Calculated properties

Compound & Symmetry & Case & Functional & Remark & Result \\
\hline
CN overlayer on ScSi(010) (mixed Sc/Si termination, c < a < b) & - & 1.16 nm² cell & rev-vdW-DF2 & the surface itself rearranges; may be far too high, as forms that rebuild the surface were set aside & surface work function at 8.6 adsorbates/nm² 6.32 eV; Δq_Bader per adsorbate (mean, negative for electron gain) at 8.6 nm⁻² -0.96 e; surface work function at 9.5 adsorbates/nm² 6.68 eV; Δq_Bader per adsorbate (mean, negative for electron gain) at 9.5 nm⁻² -0.91 e; surface work function at 10.3 adsorbates/nm² 6.70 eV; Δq_Bader per adsorbate (mean, negative for electron gain) at 10.3 nm⁻² -0.96 e \\
amorphous InGaZnO4 cooled from the melt at 270 K/ps & - & In atom (bonded to 5 O; to 6 O without the defect; 2.62 Å from the defect) at an O vacancy (charge +2; the missing O was bonded to 1 In, 1 Ga and 1 Zn; nearest metals In at 2.6 Å, Zn at 2.7 Å, Zn at 2.8 Å, Ga at 2.9 Å and In at 3.1 Å) & LAK on r2SCAN geometries & such values missed their lab check, which had only other elements; a learned potential made the glass; includes a lasting rearrangement of the glass & quadrupole coupling constant C_Q of ¹¹⁵In 297 MHz \\
vapor-phase CF3OCF=CF2 splitting into neutral CF2OCFCF2 and F fragments & - & parent molecule: perfluoro(methyl vinyl ether) & B2GP-PLYP-D3(BJ)//ωB97X-D3(BJ) & not checked against measurements & bond dissociation energy (BDE) at 0 K 5.32 eV \\
diamond cubic Si & Fd-3m & interstitial Ta, charge 0, spin 1/2, about C3v symmetry & DD-PBE0 on HSE06 geometries & sensitive to the k-mesh & sum of Si atomic spin populations 0.71 electrons; sum of Ta atomic spin populations 0.29 electrons \\
a-WO3 surface (4.1 OH nm⁻²) representing the native oxide of tungsten & - & reaction MoCl5 → MoCl4* + Cl* at a full inhibitor layer of bis(dimethylamino)dimethylsilane (bound by SiMe2(NMe2)2 + 2 H* → SiC4H13N* + C2H7N; 2.0 per nm²), 1.46 nm² cell & rev-vdW-DF2//r2SCAN+rVV10 & not checked against measurements; from a constrained structure, not a true saddle; one patch of a glass that a learned potential made; other bonds change too; the reference layer relaxed to a lower form & transition-state energy relative to the separated reactants -0.11 eV; ΔE_TS, inhibited minus uninhibited surface, each at its best site 0.44 eV \\
orthorhombic (oIII, Pca2_1) Hf0.75Zr0.25O2 with 1.56% of its oxygen sites left vacant without charge compensation & - & stress-free, one quasi-random Hf24Zr8O63 cell, single domain, axis 1 the long one and 3 along the polarization as counted from fluorite & LDA & not checked against measurements & elastic constant C44 93 GPa; elastic constant C55 99 GPa; elastic constant C66 141 GPa \\
isolated neutral Zn–Cd atom pair & - & lowest electronic state found & scalar-relativistic r2SCAN & - & relative energy E_rel of the second-lowest vs. the lowest electronic configuration found at 1.5 Å 0.13 eV; relative energy E_rel of the second-lowest vs. the lowest electronic configuration found at 1.6 Å 0.37 eV; relative energy E_rel of the second-lowest vs. the lowest electronic configuration found at 1.8 Å 0.77 eV \\
hydrogenated silicon nitride glass (SiN:H, H atomic fraction 20%) represented by Si44N62H26 & - & reaction Si-H + CH3OH → Si-OCH3 + H2 of one molecule with one Si-H bond, at one 1.47 Å bond picked as typical, with the attacked Si bonded to H at 1.47, N at 1.70, N at 1.73 and N at 1.78 Å, and the leaving H to 1 Si, with the molecule beside it, before it reacts & r2SCAN+rVV10 & the glass is a bond-switching model & q_Bader(attacked Si) 2.99 e; net Bader charge on the departing H -0.66 e; Bader charge on the O atom of the molecule -1.25 e; Bader charge on the transferred H atom 0.65 e \\
the aqueous cleavage of the Si-Sn bond of SiH3-SnH3 (a cluster model of SiGeSn) by HF & - & 3 further explicit waters, etchant at 1 mol/L, associative path & ωB97M-V/SMD//B3LYP-D4 & this method missed its lab check; the change with temperature is unreliable; rough, as its top isn't a saddle & ΔG‡ at 80 °C (maximum rise in G from the reactants or any prior minimum) 85.1 kJ mol⁻¹; decadic logarithm of the Eyring–Polanyi rate per bond in s⁻¹ at 80 °C with etchant at 1 mol dm⁻³ 0.3 \\
Si4O5N2 on (001)-oriented Si & - & Si dangling bond (backed by two N and one O) with B in place of the Si (charge 0; 1.6 Å into the amorphous Si4O5N2 from the interface; nearest its centre are B at 0.0 Å, O at 1.4 Å and N at 1.5 Å) in a stack & PBEsol on HSE06 geometries & atoms' shifts narrowly missed their lab check; one small model of the interface & average initial-state Si 2p BE shift due to the defect for 2 atoms 2.9 Å from its center 0.01 eV; initial-state contribution to the defect-induced Si 2p binding-energy shift of an atom 3.0 Å from the defect's center 0.32 eV; initial-state contribution to the defect-induced O 1s binding-energy shift of an atom 3.0 Å from the defect's center -0.08 eV; initial-state contribution to the defect-induced N 1s binding-energy shift of an atom 3.3 Å from the defect's center -0.02 eV; initial-state contribution to the defect-induced O 1s binding-energy shift of an atom 3.4 Å from the defect's center -0.04 eV; initial-state contribution to the defect-induced Si 2p binding-energy shift of an atom 3.5 Å from the defect's center -0.03 eV \\
(Gd, Ta) co-doped monoclinic Hf0.5Zr0.5O2 (P21/c) with 3.12% Gd and 3.12% Ta on the cation sites & - & stress-free, one quasi-random Hf15Zr15GdTaO64 cell & PBEsol & not checked against measurements & short lattice constant of the pseudocubic cell 5.119 Å; middle pseudocubic lattice parameter 5.201 Å; pseudocubic long-axis length 5.286 Å \\
SiSiSi_ads on molybdenum (110) & - & - & optB88-vdW//rev-vdW-DF2 & the same calculation in rev-vdW-DF2 missed its lab check & formation energy referenced to gas-phase SiH4 and H2 -2.96 eV \\
gas-phase reaction BMe2(OtBu) → BMe2 + OtBu & - & - & r2SCAN-D4//PBE0-D3(BJ) & not checked against measurements & BDE at 298 K 525.8 kJ mol⁻¹ \\
surface step SiH4* + Br* ⟶ SiH3* + HBr* on tetragonal WSi2(112) terminated by Si & - & - & harmonic transition-state theory on optB88-vdW//rev-vdW-DF2 & the same calculation in rev-vdW-DF2 missed its lab check on barriers & log10 of the forward rate constant in s⁻¹ at 200 °C, per site at unit coverages -3.0; log10 of the forward rate constant in s⁻¹ at 300 °C, per site at unit coverages -0.5; log10 of the forward rate constant in s⁻¹ at 400 °C, per site at unit coverages 1.2; common logarithm of the rate constant of the back reaction in s⁻¹ per site, at 300 °C and unit coverages 6.4 \\
reaction Ni(iPr-amd)2* → Ni(CH3CH(CH3)NC(CH2)NCH(CH3)CH3)(iPr-amd)* + H* on Ni/Si-terminated NiSi(111) precovered with 2.6 H per nm² & - & 1.54 nm² cell, iPr-amd: N,N'-diisopropylacetamidinate & optB88-vdW//rev-vdW-DF2 & the same calculation in rev-vdW-DF2 missed its lab check on clean surfaces' barriers; the layer rearranges into a higher form than its reference, and a lower one may exist; it binds differently on the clean surface & transition-state destabilization relative to the clean surface, both energies referenced to the gas (positive = less stable) 0.54 eV \\
PO* + * → O* + P* on Si-terminated CoSi2(111), with * a surface site & - & - & optB88-vdW//rev-vdW-DF2 & not checked against measurements & reaction energy for separately adsorbed reactants and products 0.42 eV \\
the reaction N(CH3)2* + HCOOH* → HN(CH3)2* + HCOO* on W(110) & - & - & harmonic transition-state theory on rev-vdW-DF2 & this method missed its lab check on barriers & log10 of the forward rate constant in s⁻¹ at 200 °C, per site at unit coverages 7.6; log10 of the forward rate constant in s⁻¹ at 300 °C, per site at unit coverages 8.5; log10 of the forward rate constant in s⁻¹ at 400 °C, per site at unit coverages 9.2; common logarithm of the rate constant of the back reaction in s⁻¹ per site, at 300 °C and unit coverages 5.7 \\
interstitial molecular H2 in amorphous gallium zinc oxide (Ga:Zn = 1:5) & - & mean over sites beside voids, Fermi level at the conduction band minimum, against H2 gas & r²SCAN & a learned potential made the glass; not checked against measurements & energy of formation at charge 0 with H2 remaining intact 0.05 eV \\
Ce-substituted ZrO2 with the tetragonal P42/nmc structure and an Ce cation fraction of 6.25% & - & clamped to the polar phase's (111) plane at +1% biaxial strain, in its own lowest orientation, one quasi-random Zr30Ce2O64 cell & r²SCAN & not checked against measurements & mean optical dielectric constant 5.19 \\
Pca2₁ ZrO2 & - & (111) film at +3% biaxial strain, uniform polarization reversal with the polar and spacer layers swapping roles & PBEsol & not checked against measurements; another path to the same state is lower & energy barrier to polarisation reversal, ΔE_b 63.2 meV per formula unit \\
gas-phase reaction GeMe3(OiPr) → GeMe3(OH) + propene & - & - & CCSD(T)//PBE0-D3(BJ) & not checked against measurements & ΔrH(298 K) 59.5 kJ mol⁻¹ \\
gas-phase dissociation TaCl(NMe2)⁻ → TaCl⁻ + NMe2 & - & - & ωB97M-V//ωB97X-D3(BJ) & not checked against measurements; a ground state's spin is unsure & E_diss at 0 K 3.77 eV \\
aluminum in place of an titanium atom in amorphous Ti42Si8N50 & - & mean over sites & PBEsol on r2SCAN geometries & not checked against measurements; a learned potential made the glass & substitutional energy with respect to bulk aluminum and bulk titanium 1.25 eV \\
isolated neutral Mn–Sn atom pair & - & lowest electronic state found, spin-unrestricted & scalar-relativistic MP2 & less sure, as one determinant describes the pair poorly; unlike r2SCAN's & N_α − N_β at R = 0.9 Å 3 \\
cubic Ni & Fm-3m & substitutional Li dopant (Li_Ni) & RPBE & this method missed its lab check & Ω_rel 0.1 Å^3; biaxial strain coefficient of the formation energy, (111) plane, tensile strain positive -2 meV/%; ∂E_form/∂ε for [100] uniaxial loading with free lateral relaxation, tensile strain positive 0 meV/% \\
gas-phase reaction Cu(acac)2 → Cu(acac) + acac & - & acac: acetylacetonate & RPBE//PBE0-D3(BJ) & not checked against measurements & heat of reaction, ΔH, at 298 K 244.6 kJ mol⁻¹ \\
gaseous SiCl4(CO) & - & - & PBE0-D3(BJ) & - & molecular dipole moment 0.19 D; HOMO eigenvalue -9.51 eV; theoretical HOMO/LUMO gap, ΔE_H-L 8.66 eV; ZPVE 33.8 kJ mol⁻¹; standard molar entropy at 298 K 447 J/(mol K); strongest IR band position (harmonic) 618 cm^-1 \\
non-crystalline Si3N4 with 4.3 surface NH2 and 4.3 surface NH per square nanometer & - & reaction N-[C3H7Cl2Si]* + HfCl4 → N-HfCl3* + [C3H7Cl2Si]Cl at a full inhibitor layer of trichloro(propyl)silane (bound by Si(nPr)Cl3 + H* → SiC3H7Cl2* + HCl; 2.6 per nm²), 1.16 nm² cell & optB88-vdW//r2SCAN+rVV10 & not checked against measurements; its edge-sharing tetrahedra may be unusually reactive; one patch of a glass that a learned potential made; the slab has a lower form & reaction energy from the separated reactants to the adsorbed products 0.29 eV; reaction energy including product desorption, relative to the separated reactants 1.05 eV \\
AlN(0001) with 0.75 ML OH and 0.25 ML H2O on the top-layer Al atoms & - & band of the rock of OH2 bonded to Al (3 modes per cell), 1.0 nm² cell & PBEsol & not checked against measurements; the slab has an unscreened polarization field & infrared intensity I_⊥ (per cell, field perpendicular to the surface plane) 27 km/mol \\
OSG network (SiCOH) of composition Si32C16O48H32 whose bridging units are 25% CH2 & - & reaction Si-C + HF → Si-F + H-C of one molecule with one Si-C bond, at one 1.86 Å bond picked as typical, with the attacked Si bonded to 2 O and 2 C, and the leaving C to 2 H and 2 Si at angles of 107°, 110° and 115° to the bond, at the transition state & r2SCAN+rVV10 & the glass is a bond-switching model & q_Bader(attacked Si) 3.07 e; net Bader charge on the departing C -1.27 e; Bader charge on the F atom of the molecule -0.80 e; Bader charge on the transferred H atom 0.39 e \\
the gas-phase reaction cyclo[C(CH3)CH2CH2CH2CH2CH] → cyclo[C(CH3)CH2CH2CH2CHCH] + H & - & - & ωB97M(2)//PBE0-D3(BJ) & not checked against measurements & heat of reaction, ΔH, at 298 K 352.2 kJ mol⁻¹ \\
an isolated pair of neutral B and Ir atoms & - & lowest electronic state found, spin-unrestricted & scalar-relativistic Hartree-Fock & unlike r2SCAN's & N_α − N_β at R = 0.2 Å 2; N_α − N_β at R = 0.25 Å 2; N_α − N_β at R = 0.3 Å 2; N_α − N_β at R = 0.9 Å 2; N_α − N_β at R = 1.4 Å 2 \\